At the DFT-r2SCAN level, Ba₅Al₂Si₇ (space group C2/m) shows a n(Ba 5p) per atom summed over filled states of 6.0, a Ba 5p-band center vs. E_F (occupied states) of -13.90 eV, a n(Al 3p) per atom summed over filled states of 2.4, an Al 3p-band center vs. E_F (occupied states) of -3.57 eV, a n(Si 3p) per atom summed over filled states of 3.3 and a Si 3p-band center vs. E_F (occupied states) of -2.78 eV.